Calculated properties

crystal, space group, system, theory, density of states within about 0.2 eV of the Fermi level [states/eV per atom]
η-AuSn4, Ccce, +1.6% [001] uniaxial strain, rMS-RPBEl, 0.439